Calculated properties

Task: estimate the HSE result for a neutral magnesium self-interstitial (Mg_i) in magnesium nickel silicide (MgNiSi) (space group P4/nmm) (48 atoms per supercell) (remark: doubtful: a label or description may not fit the structure that was computed).
Answer: density of states within about 0.4 eV of the Fermi level 0.358 states/eV per atom

Task: estimate the LDA result for a substitutional cadmium impurity at the magnesium site (CdMg) in Ca4MgAg5 intermetallic (space group P4/mmm) (site fraction 1/4).
Answer: density of states within about 0.4 eV of the Fermi level 0.550 states/eV per atom

Q: What does HSE give for Co3NiCu10 intermetallic (space group C2)?
A: The density of states within about 0.4 eV of the Fermi level is 0.271 states/eV per atom, the spin polarisation near the Fermi level is -14.67 % and the largest spin moment on one atom is 1.976 μB.

Task: estimate the r²SCAN result for iron ruthenium silicide (Fe11RuSi2) (space group Pm) (middle one of the dopant pairs).
Answer: density of states within about 0.4 eV of the Fermi level 0.593 states/eV per atom, spin polarisation near the Fermi level -35.17 %, net spin moment of the cell 57.41 μB, largest spin moment on one atom 2.768 μB and interaction energy of the pair (negative for attraction) -0.028 eV

Task: estimate the r²SCAN result for a nanosheet of Ti2Zr2Hf6Se19Cl.
Answer: density of states within about 0.4 eV of the Fermi level 0.279 states/eV per atom

Task: estimate the r2SCAN+SOC result for Zr substituting for Ca in CaCo4P2 (space group P42/mnm) (1 in 4).
Answer: density of states within about 0.4 eV of the Fermi level 0.905 states/eV per atom

Q: What does GFN1-xTB (tight binding) give for a neutral selenium vacancy defect (VSe) (site 3 of 9) in Pt5Se9Te (space group P3m1) (45 atoms per supercell)?
A: The density of states within about 0.4 eV of the Fermi level is 0.318 states/eV per atom.

Q: What does HSE give for TiAu4 intermetallic (space group I4/m) (remark: doubtful: the average over energy may be far from the value at the Fermi level itself, and can even change the other way)?
A: The density of states within about 0.4 eV of the Fermi level is 0.468 states/eV per atom.

Q: What does GGA-PBEsol give for hafnium tantalum aluminum carbide (Hf3TaAl2C2) (space group P3m1)?
A: The density of states within about 0.4 eV of the Fermi level is 0.331 states/eV per atom.

Q: What does HSE give for a substitutional phosphorus impurity at the carbon site (PC) in manganese zinc carbide (Mn3ZnC) (space group Pm-3m) (P doping level: 25%)?
A: The density of states within about 0.4 eV of the Fermi level is 0.215 states/eV per atom, the spin polarisation near the Fermi level is -10.84 %, the net spin moment of the cell is 45.28 μB and the largest spin moment on one atom is 3.843 μB.

Task: estimate the r²SCAN result for hafnium tungsten titanium oxide (HfW2TiO8) (space group Imm2).
Answer: density of states within about 0.4 eV of the Fermi level 0.387 states/eV per atom

Task: estimate the GGA-PBEsol result for YRh2Sn intermetallic (space group P63/mmc).
Answer: density of states within about 0.4 eV of the Fermi level 0.752 states/eV per atom

Task: estimate the r2SCAN+SOC result for a substitutional hafnium impurity at the zirconium site (HfZr) (11-fold site) in Zr2Sn intermetallic (space group P63/mmc) (site fraction 1/24).
Answer: density of states within about 0.4 eV of the Fermi level 0.562 states/eV per atom

Q: What does GGA-PBEsol give for a substitutional lead impurity at the iron site (PbFe) in tetragonal diiron boride (site fraction 1/16)?
A: The density of states within about 0.4 eV of the Fermi level is 0.835 states/eV per atom, the spin polarisation near the Fermi level is -17.73 %, the net spin moment of the cell is 24.91 μB and the largest spin moment on one atom is 2.003 μB.

Q: What does r²SCAN give for a neutral phosphorus vacancy defect (VP) (4-fold site) in yttrium iridium copper phosphide (Y2Ir4CuP3) (space group P-4m2) (40 atoms per supercell)?
A: The density of states within about 0.4 eV of the Fermi level is 0.340 states/eV per atom.

Q: What does GGA-PBEsol give for a substitutional palladium impurity at the ruthenium site (PdRu) in RuNi7 intermetallic (space group Fm-3m) (site fraction 1/4)?
A: The density of states within about 0.4 eV of the Fermi level is 1.604 states/eV per atom, the spin polarisation near the Fermi level is -35.86 %, the net spin moment of the cell is 15.13 μB and the largest spin moment on one atom is 0.799 μB.

Q: What does r2SCAN+SOC give for SrAg3Al2 (space group P6/mmm)?
A: The density of states within about 0.4 eV of the Fermi level is 0.424 states/eV per atom.

Q: What does r²SCAN give for a neutral scandium vacancy defect (VSc) in YScAgCu intermetallic (space group P4mm) (32 atoms per supercell)?
A: The density of states within about 0.4 eV of the Fermi level is 0.728 states/eV per atom.

Task: estimate the rev-vdW-DF2 result for tantalum niobium titanium carbide (TaNb4Ti2C7) (space group R-3m).
Answer: density of states within about 0.4 eV of the Fermi level 0.327 states/eV per atom

Task: estimate the r²SCAN result for a substitutional silicon impurity at the carbon site (SiC) (site 1 of 2) in Ti8C4NO3 (space group R-3m) (Si doping level: 6.25%).
Answer: density of states within about 0.4 eV of the Fermi level 0.381 states/eV per atom

Q: What does HISS give for D024 Pd3Ti?
A: The density of states within about 0.4 eV of the Fermi level is 0.227 states/eV per atom.

Q: What does r²SCAN give for titanium vanadium nitride (Ti2V2N) (space group P4/mmm)?
A: The density of states within about 0.4 eV of the Fermi level is 0.832 states/eV per atom, the shear modulus (Hill average) is 88.14 GPa, the Young's modulus (Hill average) is 230.7 GPa, the Poisson's ratio (Hill average) is 0.309, the longitudinal speed of sound in a polycrystal is 7.723 km/s and the transverse speed of sound in a polycrystal is 4.062 km/s.

Task: estimate the rSCAN result for C40 tantalum disilicide.
Answer: density of states within about 0.4 eV of the Fermi level 0.277 states/eV per atom

Task: estimate the r²SCAN result for a substitutional copper impurity at the gold site (CuAu) in Pd5AuIn4 intermetallic (space group P4/mmm) (site fraction 1/4).
Answer: density of states within about 0.4 eV of the Fermi level 0.318 states/eV per atom